Computed values

Crystal & Case & Theory & Remark & Spin population summed over all Na atoms [electrons] & Spin population summed over all O atoms [electrons] & Spin population summed over all Zn atoms [electrons] \\
\hline
wurtzite zinc(II) oxide & O-site vacancy complexed with substitutional Na on the Zn site, net charge 0, electron spin 1/2, roughly Cs local symmetry & r2SCAN on HSE06 geometries & this charge is never the stable one & 0.08 & 0.36 & 0.55 \\